Computed values

When HfRhP (#189) is calculated with WC (remark: doubtful: it includes the strain energy of another functional's geometry), the formation enthalpy is -1.22 eV per atom.
When RbHI₂ (#15) is calculated with LAK (remark: doubtful: it includes the strain energy of another functional's geometry), the formation enthalpy is -0.96 eV per atom.
We ran LDA on In₂GaAl₃P₆ (#157) (remark: doubtful: it includes the strain energy of another functional's geometry) and found that its formation enthalpy is -0.42 eV per atom.
We ran PET-MAD-S 1.6 (machine-learned potential) on Mg₂Zn₃S₃Se₂ (#160) and found that its formation enthalpy is -1.16 eV per atom.
When SrCaNi₂C₂ (#69) is calculated with HSE, the formation enthalpy is 0.14 eV per atom.
We ran SCAN+rVV10 on Ru₃ZrSi₂ (#164) and found that its formation enthalpy is -0.79 eV per atom.
When KNa₃TiS₄ (#215) is calculated with GGA-PBEsol, the formation enthalpy is -1.22 eV per atom.
When SrZn₂In (#216) is calculated with PET-OMAD-S (machine-learned potential), the formation enthalpy is -0.09 eV per atom.
When Zr₃TeSe₅ (#157) is calculated with rVV10, the formation enthalpy is -1.23 eV per atom.
We ran SevenNet-0 (machine-learned potential) on Ta₂NbN₃ (#38) and found that its formation enthalpy is -1.02 eV per atom.
We ran r²SCAN on CaAg₂GeS₄ (#23) and found that its formation enthalpy is -0.84 eV per atom.
When ordered Sn₂.₅Ge₀.₅C₂ (#44) is calculated with HSE, the formation enthalpy is 0.82 eV per atom.
We ran GGA-PBEsol on NbTaCo (Imma) and found that its formation enthalpy is -0.05 eV per atom.
We ran PET-OMat-S (machine-learned potential) on ZrNbP (I4/mmm) and found that its formation enthalpy is -1.01 eV per atom.
We ran r²SCAN+D3(BJ)-ATM+SOC on InGa2Al2N5 (Imm2) (remark: doubtful: it includes the strain energy of another functional's geometry) and found that its formation enthalpy is -0.93 eV per atom.
When ZnCdCl4 (P2221) is calculated with optB88-vdW, the formation enthalpy is -1.31 eV per atom.
When Al2B3N4As (Imm2) is calculated with GGA-PBEsol, the formation enthalpy is -0.68 eV per atom.
We ran PBEsol+D3(BJ) on LiCdAs (#186) and found that its formation enthalpy is -0.41 eV per atom.
When MoPt₂Ni₂ (#12) is calculated with HSE, the formation enthalpy is -0.16 eV per atom.
We ran LAK on BaNi3Li2 (P6/mmm) and found that its formation enthalpy is 0.18 eV per atom.
When YRhH₆ (#166) is calculated with rSCAN (remark: doubtful: it includes the strain energy of another functional's geometry), the formation enthalpy is -0.47 eV per atom.
When FePtNi₂N (#123) is calculated with r²SCAN-L (remark: not the ground state; doubtful: it includes the strain energy of another functional's geometry), the formation enthalpy is -0.11 eV per atom.
We ran r²SCAN+SOC on Y₂Ga₂Se (#166) and found that its formation enthalpy is -1.35 eV per atom.
We ran r²SCAN+D3(BJ) on ZrNb₂WS₈ (#156) and found that its formation enthalpy is -1.25 eV per atom.